TASK on r2SCAN+rVV10 geometries predicts that wurtzite Al0.67Sc0.33N(0001) grown on W(110) and capped with Al(111), under short-circuit conditions (8 cation planes thick, ordered alloy with zigzag chains of the rarer cation, bcc W and fcc Al strained to fit the film, abrupt single-domain model) (remark: not checked against measurements; an electrode reconstructed) has a difference between the polarities in the two interfaces' mean electron barrier (polarized up minus down) of -0.21 eV. r2SCAN predicts that hydrogen solute at the Σ11[1-10](113) symmetrical tilt grain boundary in face-centered cubic silver (most favorable segregation site, 1 solute per 0.70 nm²) has a shortest H-Ag distance from the solute of 1.99 Å, a Bader charge of the H solute of -0.21 e and a Voronoi volume of the H solute of 10.5 Å³. r2SCAN+rVV10 predicts that a C atom (bonded to 3 H and C) of intact adsorbed RuCpEt(CO)2 on hydroxylated m-HfO2(-111) slab with 2.3 singly coordinated and 2.3 bridge-bonded OH groups per nm² of surface (coverage 0.76 × 10¹⁴ cm⁻²) has a shortest bond length C-H of 1.09 Å, a longest bond length C-H of 1.10 Å, a bond length C-C of 1.52 Å and a height above the adsorbate-free surface's top heavy atom of 1.9 Å. r2SCAN predicts that an O atom (bonded to 1 In and 2 Ga; 3.37 Å from the defect) at an O vacancy (charge +2; the missing O was bonded to 1 In and 2 Ga; nearest metals Ga at 2.5 Å, In at 2.7 Å, In at 3.4 Å, Ga at 3.6 Å and Ga at 3.7 Å) in amorphous indium-gallium oxide (1:5 In:Ga) (remark: not checked against measurements; a learned potential made the glass; includes a lasting rearrangement of the glass; without the cell's charged background, about 0.2 eV higher per unit of positive charge; with the core hole its sign may differ) has an initial-state O 1s binding-energy shift (relative to its element's mean in the defect-free film) of -0.45 eV and an initial-state O 1s binding-energy shift (relative to the same atom without the defect) of -0.11 eV. PBEsol (partly with r2SCAN force constants) + T-matrix and Boltzmann transport gives Er on Zn's site in ZnInGaO4 (R3m) (ordered model, charge +1, no free-carrier scattering, 1e20 defects/cm³) (remark: the same calculation in r2SCAN missed its lab check on dopants that give free carriers; the real, disordered material conducts heat much less well) a mean phonon-defect scattering rate from the mass change alone (1.5 THz) of 2.9 ns⁻¹. PW6B95-D3(BJ)//ωB97X-D3(BJ) gives the RC of Ru(CO)3 + N2O -> RuO(CO)3 + N2 (gas-phase oxygen transfer) (2S+1 = 1) (remark: not checked against measurements) an enthalpy at 298 K relative to the separated reactants of -82.3 kJ/mol. r2SCAN predicts that an In atom (bonded to 6 O; 3.88 Å from the defect) at an O vacancy holding one H (charge +1; as H on metal; the missing O was bonded to 4 In; nearest metals In at 2.0 Å, In at 2.1 Å, In at 2.2 Å, In at 2.9 Å and In at 3.5 Å) in amorphous In2O3 (a-In2O3) (remark: not checked against measurements; a learned potential made the glass; without the cell's charged background, about 0.2 eV higher per unit of positive charge; with the core hole its sign may differ) has an initial-state In 1s binding-energy shift (relative to its element's mean in the defect-free film) of 0.40 eV and an initial-state In 1s binding-energy shift (relative to the same atom without the defect) of -0.03 eV. RPBE//r2SCAN+rVV10 predicts that the removal of one surface atom as SiI4(g) on I-covered Si(111) at 11.7 I atoms/nm², starting from the clean (2×2) reconstruction with adatoms and rest atoms (1.53 nm² supercell) (remark: not checked against measurements; a rebuilt layer, which a real surface needn't reach; an upper bound) has a removal energy (at the easiest site found, with any ligands taken from the surface) of -0.41 eV. optB86b-vdW gives a bilayer of α-In2Se3-type Ga2Te3 (fourfold side up) on α-In2Se3-type Ga2Te3 (fourfold side down) in AbBcA CaBbC stacking (atomic planes listed from the bottom, A/B/C for anions and a/b/c for cations) (remark: not checked against measurements; rough, as the gap is nearly or fully closed; a layer's own planes slip at some shifts, so it may keep its form only by symmetry) an interlayer shear mode of rigid layers of 12.3 cm-1 and an interlayer breathing mode of rigid layers of 21.7 cm-1. r2SCAN gives GaN (space group P63mc) doped with 1.2×10²¹ cm⁻³ Hf (2.78% of the Ga sublattice) (periodic charge-neutral doping, pristine r2SCAN lattice constants, SOC not included) (remark: not checked against measurements) a band velocity relative to the undoped band's (corrected for the array's band folding, at the Fermi surface) of 0.99, a spectral weight kept by the unfolded band (at the Fermi surface) of 97 %, a share of the band on Hf (at the Fermi surface) of 1.5 % and a share of the band on the replaced atom before doping (at the Fermi surface) of 1.0 %. ωB97M-V//r2SCAN+rVV10 predicts that CO2 on GaN(0001) with 75% of top Ga sites capped by NH2 and 25% by NH3 (coverage 0.95 per nm², reacted: CH2NO2 (with NH2 from the surface, on Ga)) (remark: not checked against measurements; the slab has an unscreened polarization field; other products may be lower) has a reactive adsorption energy from the gas (negative if exothermic) of -0.74 eV. HSE06 predicts that Ga-vacancy defect near the interface of a pseudomorphically strained Al0.25Ga0.75N epilayer on GaN(0001) (1.6 Å into Al0.25Ga0.75N off interface 1, where GaN presents its Ga face (0001) to Al0.25Ga0.75N, 4×N coordination) (remark: one site in one model; this method missed its lab check) has a transition level above valence band of Al0.25Ga0.75N (-1/-2) of 1.93 eV, a transition level below conduction band of Al0.25Ga0.75N (-1/-2) of 1.78 eV, a transition level above valence band of GaN (-2/-3) of 2.23 eV, a transition level below conduction band of GaN (-2/-3) of 0.98 eV, a transition level above valence band of Al0.25Ga0.75N (-2/-3) of 2.43 eV and a transition level below conduction band of Al0.25Ga0.75N (-2/-3) of 1.29 eV. harmonic transition-state theory on RPBE//rev-vdW-DF2 predicts that the SiH2I2* → SiHI2* + H* step on a CoSi(100) slab with Co/Si termination and 0.6 iPr-dad per nm² already adsorbed (1.56 nm² cell, iPr-dad: 1,4-diisopropyl-1,4-diazabutadiene) has a log10 of the reaction probability per collision from the gas (300 °C, if the layer doesn't block it) of 0.0. HSE06-D3(BJ)//r2SCAN+rVV10 predicts that the etch reaction SrF2(s) + PEt3(g) → SrF2(PEt3)(g) of SrF2 (bulk) (Fm-3m) (remark: only r2SCAN+rVV10 has a lab check's verdict) has an overall reaction energy per atom removed of 3.69 eV. TASK on r2SCAN geometries predicts that GaAlAs2 (P-4m2) with Cd on 3.12% of the Ga sites (3.4×10²⁰ cm⁻³) (ordered alloy, periodic array of neutral dopants, at the undoped r2SCAN lattice, no spin-orbit coupling) (remark: not checked against measurements) has a shift on doping of the lowest level into which the valence band edge splits of -0.304 eV, a spectral weight of the lowest level into which the valence band edge splits of 13 %, a shift on doping of the second-lowest level into which the valence band edge splits of 0.093 eV and a spectral weight of the second-lowest level into which the valence band edge splits of 86 %. HSE06 gives a C interstitial in cubic indium phosphide (F-43m, #216) (uncharged, 2 unpaired e⁻) (remark: rough, as an atom is too loosely held to be harmonic) an on-site force constant of C (softest direction) of 2.0 eV/Å², an on-site force constant of C (intermediate direction) of 15.1 eV/Å² and an on-site force constant of C (stiffest direction) of 30.5 eV/Å².